Simulation summary

r²SCAN+rVV10 gives the band of the antisymmetric N-H stretch of NH2 bonded to Mo (mixed with the antisymmetric N-H stretch of weakly hydrogen-bonded NH2 bonded to Si; one mode per cell) at the reacting site after the step N-MoF5* + NH3 → N-MoF4(NH2)* + HF (earlier: MoF6 binds at N-H and loses F as HF; one surface proton had also moved) on β-Si3N4(0001) with surface densities of 6.0 nm⁻² for NH2 and 6.0 nm⁻² for NH (lateral cell size 1.5 nm²) (remark: such values missed their lab check in r2SCAN+rVV10; the product may have lower forms; rough for a hydrogen-bonded group) an anharmonic frequency (Morse estimate) of 3458 cm-1. HSE06-D3(BJ)//r²SCAN+rVV10 predicts that a neutral Zn atom on Ga's site in clean GaAs(110) surface under +3.0% in-plane strain (1.44 nm² slab cell) (remark: r2SCAN+rVV10 missed its lab check; its electronic state is in doubt) has a segregation energy from the sixth atomic layer to the top atomic layer, negative if favourable of -0.41 eV, an E_seg (layer 6 → layer 2), negative if favorable of -0.02 eV, a segregation energy from the 6th to the 3rd atomic layer, negative if favorable of -0.08 eV and an energy change on moving the atom from the sixth to the fourth layer of -0.04 eV. rev-vdW-DF2 predicts that an ordered monolayer of the thiol C11H22S (R-SH → RS* + H*, R = undec-10-enyl, H* on a surface anion) on bare ZnO(10-10) in the wurtzite structure (4.47 molecules per square nanometre, with 3 in the computational cell) (remark: this kind of calculation missed its lab check) has a SAM thickness (uncoated surface's top atom to molecules' top atom, H atoms excluded) of 13.2 Å. TASK on r²SCAN geometries gives Si (Fd-3m) with Zn on 0.781% of the Si sites (3.9×10²⁰ cm⁻³) (periodic array of neutral dopants, at the undoped r2SCAN lattice, no spin-orbit coupling) (remark: not checked against measurements; its carriers are neither clearly free nor bound; the valence band edge is ill-defined) a calculated center of gravity of the majority-spin in-gap impurity band relative to the valence-band maximum of 0.09 eV, a calculated bottom of the majority-spin impurity band in the band gap, measured from the valence band maximum of -0.01 eV, a calculated highest energy of the dopant-induced gap band in the majority spin channel with respect to the VBM of 0.24 eV, an occupancy of the majority-spin in-gap impurity band of 41 %, an in-gap IB weight on Zn (majority spin, ↑) of 11 % and a contribution of the atoms neighboring Zn to the majority-spin in-gap impurity band of 21 %. PBEsol on HSE06 geometries gives F on O's site next to N on O's site in alpha-Al2O3 (space group R-3c) (charge +1, spin 1/2, about C1 symmetry, nucleus: Al with 5 O at 1.87 to 1.99 Å and 1 N at 1.93 Å, 1.93 Å from the atom with the most spin) (remark: the isotropic part lacks core polarization) an isotropic component of the aluminum-27 hyperfine interaction of -12.9 MHz and a ²⁷Al anisotropic hyperfine constant b (A∥ = a + 2b) of 1.93 MHz. r²SCAN ΔSCF gives the (V_Cd + V_Te) complex in CdTe (charge 0, atom: Cd with 4 Te at 2.79 to 2.87 Å, 4.5 Å from the defect) (remark: such values missed their lab check, which had only other elements) a ΔBE(Cd 3d) vs. defect-free bulk of -0.25 eV, an initial-state component of the cadmium 3d XPS chemical shift, referenced to the defect-free host of -0.26 eV and a core-hole screening component of the cadmium 3d XPS chemical shift vs. the defect-free crystal of 0.01 eV. r²SCAN+rVV10 gives a free-standing (101) film of 6 cation layers cut from tetragonal (P42/nmc) ZrO2 (indexed on a 3.6 × 3.6 × 5.2 Å cell, bare, doped with 1 Ta for Zr and 1 N for O per 45 Å² cell, dopants in the outermost cation layer) (remark: not checked against measurements) a minimum separation d_min between tantalum and nitrogen atoms of 1.96 Å and a mean bond-vector change far from the dopant atoms of 0.01 Å. r²SCAN ΔSCF on r²SCAN+rVV10 geometries gives a Si atom (in Cl3Si; bonded to 3 Cl, and to Al of the surface) of the adsorbed product of the step SiCl4 → SiCl3* + Cl* on bare Al(111) slab (areal coverage of 0.91 per square nanometer) (remark: its lab check passed, but had no case like this; the product may have lower forms) a BE(Si 2p3/2) relative to the Fermi edge with single-line experimental calibration of 101.54 eV. r²SCAN gives NbAl3 (space group I4/mmm) (D022 structure, in shear on (001) along [110], other stresses relaxed) (remark: past the first instability in r2SCAN) an elastic strain energy per atom at a shear strain of 21% of 221.4 meV per atom, an elastic strain energy per atom at a shear strain of 24.5% of 285.1 meV per atom and an elastic strain energy per atom at a shear strain of 28% of 348.1 meV per atom. HSE gives the (C_O + V_O) complex in m-HfO2 (first O site 4-coordinate by Hf, mean 2.20 Å, second O site 3-coordinate by Hf, mean 2.08 Å, spin-only moments 1 μB (charge +1) and 0 μB (charge 0)) (remark: one charge is never the lowest (negative U); such values missed their lab check) a free-to-bound emission linewidth at 0 K (electron capture in charge state +1) of 0.49 eV. r²SCAN+rVV10 predicts that a zero-bias MIM junction of FE Hf0.5Zr0.5O2(111) (Pca2_1) with Ru(0001) on both sides (6 cation planes thick, ordered alloy, hcp Ru strained to fit the film, abrupt single-domain model, polarization counted from cubic fluorite, with Sn in place of all the outermost cations at its top interface, polarized toward the top interface, at the interface that the polarization points toward) (remark: not checked against measurements) has a d_int (last cation plane of the film to first plane of the electrode) of 2.74 Å, a corrugation of the electrode plane nearest the film of 0.21 Å, a Bader charge per unit area of the electrode half nearer the interface of 2.47 e/nm², an average net Bader charge of the outermost O in the film of -1.16 e and a Δz_max of the film's O beyond its outermost cations of 1.51 Å. optB86b-vdW on r²SCAN geometries gives solute Sn atoms in CZr (space group Fm-3m) (chemical-potential range limited by precipitation of the pure elements or by vacancies forming spontaneously, without other compounds as competing phases) (remark: the same calculation in r2SCAN missed its lab check; this route is in doubt) a Zr-rich equilibrium activation enthalpy of diffusion via V_Zr, with its most stable site as the zero of energy of 11.30 eV and an equilibrium activation energy for diffusion by the Zr vacancy mechanism, relative to its most stable site (C-rich limit) of 9.48 eV. r²SCAN+rVV10 gives one He atom in a-Hf2Si2O5N2 (remark: not checked against measurements; a learned potential made the glass; in some cells a structure isn't fully relaxed) a migration barrier from the lowest-energy site to the highest saddle point on the most favorable path through the glass, median across 5 simulation cells of 0.86 eV and a diffusion barrier including zero-point energy, from the lowest-energy site to the top of the easiest path through the glass (median over 5 cells) of 0.90 eV. LAK on r²SCAN geometries gives an O atom (bonded to 2 In and 1 Ga; 3.39 Å from the defect) at an O vacancy (charge +2; the missing O was bonded to 2 In and 2 Ga; nearest metals Ga at 2.3 Å, In at 2.3 Å, Ga at 2.4 Å, In at 2.6 Å and Ga at 3.4 Å) in a-In-Ga-O (cation ratio In:Ga = 3:1) (remark: such values missed their lab check; a learned potential made the glass; includes a lasting rearrangement of the glass) a nuclear quadrupole coupling constant C_Q of ¹⁷O of 5.81 MHz. r²SCAN molecular dynamics predicts that one impact of a neutral 15 eV Ar atom on W(110) loaded with 14.2 O per nm², starting from the bare surface (incident along the normal, aimed at a point 0.1 Å from the middle of the widest gap between the top atoms, on a line that passes 1.47 Å from O 1.2 Å above the top and 1.59 Å from O 1.2 Å above the top, slab at 0 K) (remark: one trajectory, not a mean) has a kinetic energy of the remaining atoms at the end of the simulation (273 fs) of 3.66 eV, a change in potential energy ΔU at the end of the trajectory, t = 273 fs of 3.84 eV and an energy dissipated by the damping representing the surrounding solid by the end of the 273 fs run of 1.15 eV. rev-vdW-DF2 gives Ir(EtCp)(cod) adsorbed on Ir(211) precovered with 5.5 H per nm² (1.82 nm² cell, cod: 1,5-cyclooctadiene) (remark: an adsorbate's ring lies on the surface, and has nearly left its metal) a sum of net atomic Bader charges over the adsorbate of -0.12 e, an adsorption-induced work function shift Δφ of -1.16 eV and a maximum harmonic vibrational wavenumber of the adsorbate of 3027 cm-1. r²SCAN+rVV10//rev-vdW-DF2 predicts that adsorbed SiBr3N(CH3)2 on Si–Ti-terminated C54-TiSi2(131) (lattice constants ordered a < b < c) (remark: the same calculation in rev-vdW-DF2 missed its lab check on binding energies; some starts fell apart, so it may be short-lived) has a harmonic Gibbs free energy of adsorption at 10 Pa and 200 °C of 0.01 eV, a harmonic Gibbs free energy of adsorption at 10 Pa and 300 °C of 0.29 eV and a harmonic Gibbs free energy of adsorption at 10 Pa and 400 °C of 0.57 eV. HSE06-D3(BJ)//r²SCAN+rVV10 with a ωB97M-V cluster correction gives the etch step (*O)SiF(CH3)2 + HCl(g) → *OH + SiClF(CH3)2(g) (HCl breaking the last Si-O back bond) on α-cristobalite SiO2(101) with 4.9 single silanols per nm² (1.63 nm² cell) (remark: r2SCAN+rVV10 missed its lab check on barriers) an E_act (adsorbed reactants → TS) of 1.25 eV, a transition-state energy minus the sum of the isolated reactant energies of 0.86 eV and a reverse activation energy relative to the adsorbed products of 0.85 eV. HSE06 on r²SCAN geometries gives an O atom (bonded to 1 Ga and 2 Zn; 3.16 Å from the defect) at an O vacancy (charge +2; the missing O was bonded to 2 In and 2 Zn; nearest metals Zn at 2.2 Å, Zn at 2.2 Å, Ga at 2.7 Å, In at 2.8 Å and In at 2.9 Å) in In-Ga-Zn oxide (amorphous, 1:1:4 metal atomic ratio) (remark: such values missed their lab check; a learned potential made the glass) a nuclear quadrupole coupling constant C_Q of ¹⁷O of 5.46 MHz. a mean-field microkinetic model on rev-vdW-DF2 (worse than guessing on published processes) gives thermal ALD of NiAl on Al/Ni-terminated NiAl(110) using Ni(CO)4, AlCl3 and H2 in sequence (doses: 10 Pa for 2 s then 100 Pa for 10 s then 100 Pa for 10 s, with 5 s purges) (remark: this model missed its lab check; growth from the precursor alone may be false; the model has no sink for the precursor's carbon, so any that stays limits growth; unlimited, CVD-like growth from an endless supply of gas, off the film's composition, with solid C favoured) a net number of Ni atoms deposited per unit area per cycle at 100 °C of 15 atoms/nm², a net number of Ni atoms deposited per unit area per cycle at 200 °C of 6800 atoms/nm², a net number of Al atoms deposited per unit area per cycle at 300 °C of 2.9 atoms/nm² and a net number of Ni atoms deposited per unit area per cycle at 300 °C of 170000 atoms/nm². r²SCAN predicts that the N–vacancy pair moving on the O sublattice in zircon-type O4SiZr (path: the lowest for long-range travel, charge -1) (remark: a rival form or path lies close; not checked against measurements) has a ΔP_min, lowest principal value of the transition-state elastic dipole tensor less the orientational average of the ground-state one (P > 0 for expansion) of 10.1 eV, an intermediate principal value of the saddle-point elastic dipole tensor relative to the orientation-averaged ground state (positive = expansive) of 13.0 eV and a ΔP_max, largest principal elastic dipole of the transition state after subtracting the orientation-averaged ground-state dipole (positive for dilatation of the crystal) of 20.3 eV. r²SCAN gives Co substituting for Al at the coincidence interface of Al-terminated θ-CuAl2(001) with Ta-terminated WC-type TaN(0001) (substituting for Al 3.6 Å from the interface plane, one solute atom per 1.08 nm², matched at 3:15 surface cells, rotated by 15°, TaN strained by 0.1% and -3.7%) (remark: not checked against measurements; an idealized interface, with no sites tried inside the TaN; a lower, rearranged form isn't counted) a ΔE_seg from a substitutional site in bulk CuAl2 (negative = attractive) of -0.57 eV. RPBE//rev-vdW-DF2 predicts that the reaction Ni(CH2CHCH2)Cp(g) → Ni(s) + CpH(g) + 1/2 CH2CHCHCH2(g) + 1/2 C2H2(g) (remark: this method missed its lab check, putting depositions too far uphill) has an electronic contribution to the reaction energy of 0.67 eV, a reaction free energy ΔG(T = 200 °C, p_i = 1 bar for each gas) of -0.16 eV, a reaction free energy ΔG(T = 300 °C, p_i = 1 bar for each gas) of -0.32 eV and a reaction free energy ΔG(T = 400 °C, p_i = 1 bar for each gas) of -0.48 eV. DD-r²SCAN predicts that the Tc_Zr defect in monoclinic O2Zr (space group P2_1/c) (spin state with total moment 1 μB for defect charge -2 and 2 μB for defect charge -3) (remark: the spin is unsure; a lower electronic state was found; one charge is never the lowest (negative U); from an extrapolated curve; such values missed their lab check) has an E_rel (q = -3, from the q = -2 geometry) of 2.28 eV.